Computed values

r2SCAN molecular dynamics predicts that the recoil ejection of HfF from the surface of fluorinated monoclinic HfO2(-111), with 18.3 F per nm² (kick 25° from the outward normal at a random open azimuth to the group HfF as a whole, which has 3 Hf-O and 4 Hf-F bonds to the surface and whose Hf lies 1.78 Å below the highest atom, 1.31 nm² cell at 0 K, one trajectory after a recoil of 13.0 eV) (remark: may be off, as the trajectory didn't conserve energy well) has a gain in potential energy (at 183.6 fs) of 6.66 eV, a gain in potential energy (at 226.28 fs) of 6.85 eV, a gain in potential energy (at 308.32 fs) of 6.76 eV and a gain in potential energy (at 386.67 fs) of 7.57 eV.
r2SCAN molecular dynamics predicts that one impact of a neutral 50 eV Ar atom on Si(100)-(2×1) surface with all dimers doubly occupied by F (one per dimer atom) (incident along the surface normal, aim point 0.1 Å from the topmost Si, trajectory 0.59 Å from F (1.5 Å above the top) and 0.10 Å from a top Si, T = 0 K, depth measured down from the topmost host atom (negative above)) (remark: one trajectory, not a mean) has a gain in potential energy (at 245.9 fs) of 27.71 eV and a gain in potential energy (at 453.7 fs) of 17.94 eV.
r2SCAN molecular dynamics gives one impact of a neutral 50 eV Ar atom on Mo(110) + 0.5 ML O (3-fold hollow, 2×1) (incident at 55° from the normal, on a line that passes 1.28 Å from O 1.1 Å above the top and 1.56 Å from Mo at the top, slab at 0 K, depths below the host's highest atom, negative above it) (remark: one trajectory, not a mean) a gain in potential energy (at 0.8 fs) of -0.03 eV, a gain in potential energy (at 5 fs) of -0.01 eV, a gain in potential energy (at 9.2 fs) of 0.30 eV, a gain in potential energy (at 13.4 fs) of 2.08 eV, a gain in potential energy (at 17.7 fs) of 5.95 eV and a gain in potential energy (at 22.1 fs) of 7.03 eV.
r2SCAN molecular dynamics gives the recoil ejection of GeH from the surface of H-terminated Si0.5Ge0.5(100)-(2×1) (one H per dimer atom) (kick 50° from the outward normal at a random open azimuth to the group GeH as a whole, which has 2 Ge-Ge and 1 Ge-Si bonds to the surface and whose Ge lies 1.45 Å below the highest atom, 1.22 nm² cell at 0 K, one trajectory after a recoil of 9.039 eV) a gain in potential energy (at 205.89 fs) of 6.06 eV, a gain in potential energy (at 269.44 fs) of 6.34 eV and a gain in potential energy (at 344.25 fs) of 6.50 eV.